DFT results

Task: estimate the r2SCAN meta-GGA result for Na2Yb2B2TeO10 (P21/c).
Answer: field gradient Vzz (Na) -1.02 ×10²¹ V/m², field gradient's asymmetry (Na) 0.30, quadrupole coupling size (Na) 2.57 MHz, highest NQR line (Na) 1.31 MHz, field gradient Vzz (B) 2.68 ×10²¹ V/m² and field gradient's asymmetry (B) 0.41